First-principles data

Formula; Symmetry; Case; Theory; WF [eV]
TiV2Cr; #71; (100) facet; r²SCAN; 3.71
B2 LiAg; -; (211) facet; r²SCAN; 3.21
PbZr2O2; #139; (105) facet; r²SCAN; 4.10
Ti8ON3; #65; (310) facet; r²SCAN; 3.90
D023-ZrGa3; -; (114) facet; DFT-LDA; 4.39
CrTiTe4; C2/m; (100) surface; r²SCAN; 5.42
Na3Cd2In9; #71; (013) facet; r²SCAN+rVV10; 3.52
Sc3Se2S2; #12; (001) facet; r²SCAN; 4.28